{"formula": "O_i near SiO₂/4H-SiC on the polar (0001) and (0001̄) faces (model 3)", "case": "0.7 Å into the amorphous SiO2 from interface 1, the Si face, (0001), of 4H-SiC against SiO2, bonded to 1 C + 1 Si at charge +2, bonded to 2 Si at charge -2", "xc": "HISS", "remark": "one site in one model; the same calculation in HSE06 missed its lab check", "transition level above valence band of 4H-SiC (+2/0) [eV]": 0.75}